With r²SCAN, we obtain for hexagonal ThCoGa in P-62m, #189 a median phonon energy weighted by contribution to the resistivity at 77 K of 12 meV.
Calculations on tetragonal Ag₂InGaS₄ in I-4, #82 with HSE yield an electronic dielectric constant of 5.78, a refractive index of 2.40, a birefringence of 0.030, a sub-bandgap reflectance of 0.170 and an electronic polarizability of 27.0 Å³ per formula unit.
With r²SCAN, we obtain for Cu3(PO4)F3 in R3 a phonon free energy at 50 K of 69 meV/atom, a phonon free energy at 100 K of 66 meV/atom, a phonon free energy at 200 K of 54 meV/atom, a phonon free energy at 298 K of 33 meV/atom, a phonon free energy at 600 K of -64 meV/atom and a phonon free energy at 1000 K of -246 meV/atom.
With r2SCAN+rVV10, we obtain for K2AgTaS4 in Fddd a calculated band gap of 2.73 eV.